{"formula": "perovskite CaTiO3 with 2 Sc for Ti and 1 O vacancy in 8 formula units", "case": "lowest arrangement found, stress-free, space group P1", "xc": "HSE06 on r²SCAN+rVV10 geometries", "remark": "not checked against measurements", "calculated Eg [eV]": 4.57}
{"formula": "polar o-ZrO2 with 6.25% of the cations replaced by C", "case": "zero external stress, single Zr30C2O64 SQS cell, lowest-lying free (unconstrained) switching path found, 32-f.u. cell", "xc": "HSE06 on r²SCAN+rVV10 geometries", "calculated Eg (at the transition state) [eV]": 4.86}
{"formula": "tetragonal (P42/nmc) phase of ZrO2 doped with Cr on 18.8% of cation sites, with 4.69% of the O sites vacant for charge compensation", "case": "0 GPa, Zr26Cr6O61 quasirandom supercell, single configuration", "xc": "r²SCAN+rVV10", "remark": "not checked against measurements; the tetragonal cell is distorted, and is tetragonal only on average", "calculated Eg (counting any defect levels) [eV]": 1.74}
{"formula": "rutile TiO2/GeO2 (101) superlattice", "case": "sublayers of 1 and 1 cation planes, respectively, stress-free P21/c structure", "xc": "r²SCAN+rVV10", "remark": "not checked against measurements", "calculated Eg [eV]": 1.94}
{"formula": "wurtzite AlN with 16.7% Mg and 16.7% Si on the cation sublattice", "case": "(0001)-oriented film at -2% biaxial strain, single Al32Mg8Si8N48 special quasirandom structure", "xc": "DFT-r2SCAN", "remark": "the same calculation in HSE06 missed its lab check", "calculated Eg (counting any defect levels) [eV]": 3.61}
{"formula": "rutile TiO2/SnO2 (110) superlattice", "case": "alternating slabs of 1 and 1 cation planes, mechanically free, Pm", "xc": "DD-PBE0 on r²SCAN+rVV10 geometries", "remark": "not checked against measurements", "calculated Eg [eV]": 3.77}
{"formula": "wurtzite AlN alloyed with La at 16.7% of the cation sites", "case": "(0001)-oriented film at +2% epitaxial strain, biaxial, one Al40La8N48 special quasirandom structure, uniform switching through the hexagonal layered (h-BN-type) phase", "xc": "HSE06 on r²SCAN+rVV10 geometries", "calculated Eg (at the transition state) [eV]": 3.21}
{"formula": "polar Pca2₁ Hf0.5Zr0.5O2 with cation-site Nb and anion-site N fractions of 6.25% and 3.12% respectively", "case": "stress-free, one Hf15Zr15Nb2O62N2 SQS, homogeneous ferroelectric reversal, oxygen shifting across the cation planes via the Pbcm phase", "xc": "HSE06 on r²SCAN+rVV10 geometries", "calculated Eg (at the transition state) [eV]": 4.60}
{"formula": "gadolinium- and fluorine-doped tetragonal ZrO2 (space group P42/nmc) with Gd on 3.12% of the cation sites and F on 1.56% of the anion sites", "case": "0 GPa, Zr31GdO63F quasirandom supercell, single configuration", "xc": "HSE06 on r²SCAN+rVV10 geometries", "remark": "not checked against measurements; 4f levels left out", "calculated Eg (counting any defect levels) [eV]": 5.68}
{"formula": "polar orthorhombic (Pca21) Hf0.5Zr0.5O2 with In on 3.12% of the cation sites and Ta on 3.12% of the cation sites", "case": "stress-free, one quasi-random Hf15Zr15InTaO64 cell, lowest unconstrained path found for polarization reversal in 32 formula units", "xc": "HSE06 on r²SCAN+rVV10 geometries", "calculated Eg (at the transition state) [eV]": 5.58}
{"formula": "wurtzite Ga0.75Sc0.25N alloyed with In at 2.08% of the cation sites", "case": "0 GPa, Ga35Sc12InN48 quasirandom supercell, single configuration", "xc": "DFT (LDA)", "remark": "the same calculation in HSE06 missed its lab check", "calculated Eg (counting any defect levels) [eV]": 2.51}
{"formula": "polar o-phase of Hf0.5Zr0.5O2 (Pca2₁)", "case": "-3% biaxially strained (001) film, disorder represented by a single Hf16Zr16O64 SQS, concerted polarization flip along the tetragonal pathway", "xc": "HSE06 on r²SCAN+rVV10 geometries", "calculated Eg (at the transition state) [eV]": 5.94}